wurtzite aluminum nitride (space group P6_3mc, #186), Mo(Al) center, charge 0, spin 1/2, about Cs symmetry, nucleus: Al with 4 N at 1.87 to 1.91 Å, 3.3 Å from the atom with the most spin, mean of 2 alike by HSE06 (remark: the ground state is unsure; the isotropic part lacks core polarization) → isotropic ²⁷Al hyperfine coupling a 6.65 MHz, axial ²⁷Al hyperfine coupling b (A∥ = a + 2b) 0.90 MHz
θ-alumina (space group C2/m, #12), H(i)–H(i) complex, charge -1, spin 1/2, about C1 symmetry, nucleus: Al with 4 O at 1.76 to 1.83 Å and 1 H at 2.00 Å, 2.0 Å from the atom with the most spin by HSE06 (remark: this charge is never the stable one; the isotropic part lacks core polarization) → isotropic ²⁷Al hyperfine coupling a 10.9 MHz, axial ²⁷Al hyperfine coupling b (A∥ = a + 2b) 7.65 MHz